Simulation summary

freestanding Hf0.5Zr0.5O2 membrane with (101) faces and 5 cation layers, derived from the tetragonal P42/nmc polymorph, indexed on a 3.6 × 3.6 × 5.2 Å cell, Hf and Zr in alternate planes, with 3 H2O taken up on each face per 45 Å² cell | LDA on r²SCAN+rVV10 geometries (remark: the same calculation in r2SCAN+rVV10 missed its lab check; the bare film is only metastable; it may have no barrier to the lower form; only metastable) | energy change from the bare film (per H2O taken up, negative if favorable) -1.544 eV
Pca2_1 ZrO2 (101) slab in vacuum (8 cation layers), polar axis c, with 1 H2O taken up on each face per 37 Å² cell | PBEsol on r²SCAN+rVV10 geometries (remark: the same calculation in r2SCAN+rVV10 missed its lab check; includes the effect of the field from its faces' net charge; the bare film is only metastable; it may have no barrier to the lower form; only metastable) | energy change from the bare film (per H2O taken up, negative if favorable) -1.998 eV
free-standing HfO2 slab (parent phase: antipolar orthorhombic Pbca, orientation: (001), cation layers: 6), indexed on a 10.0 × 5.2 × 5.0 Å cell, with 5 H2O taken up on each face per 52 Å² cell | PBEsol on r²SCAN+rVV10 geometries (remark: the same calculation in r2SCAN+rVV10 missed its lab check; the bare film is only metastable) | energy change from the bare film (per H2O taken up, negative if favorable) -1.361 eV